First-principles data

gallium(III) arsenide (GaAs), interstitial titanium, charge +2, spin 1, about C3v symmetry, nucleus: As with 4 Ga at 2.49 to 2.56 Å and 1 Ti at 2.80 Å, 2.8 Å from the atom with the most spin, mean of 3 alike by r2SCAN on HSE06 geometries (remark: the isotropic part lacks core polarization; in a test radical the isotropic part was over 25% off the all-electron value) => A_iso(⁷⁵As) -3.08 MHz, b(⁷⁵As) (anisotropic hf term, A∥ = a + 2b) 4.16 MHz